Simulation summary

- HgZnSSe (space group P63mc): MACE-MPA-0 (machine-learned potential) ΔE$_f$ -0.4 eV/atom
- AgTi4 (space group R-3m): r²SCAN+D3(BJ) ΔE$_f$ 0.1 eV/atom
- InSb$_4$Te$_7$ (space group P-3m1): r²SCAN+D3(BJ) ΔE$_f$ -0.2 eV/atom
- ordered MnS$_{0.5}$Te$_{0.5}$ (space group I-42d): r²SCAN+rVV10 (remark: not the ground state) ΔE$_f$ -0.8 eV/atom
- Ba2Cu4Sn3Bi (space group P-4m2): DFT-LDA ΔE$_f$ -0.4 eV/atom
- Cd$_3$PbS$_2$Te$_2$ (space group Pm): DFT-LDA ΔE$_f$ -0.4 eV/atom
- Cd$_6$S$_4$SeTe (space group P3m1): r2SCAN meta-GGA ΔE$_f$ -0.7 eV/atom
- Sn$_3$CdS$_2$Se$_2$ (space group R-3m): r2SCAN meta-GGA ΔE$_f$ -0.5 eV/atom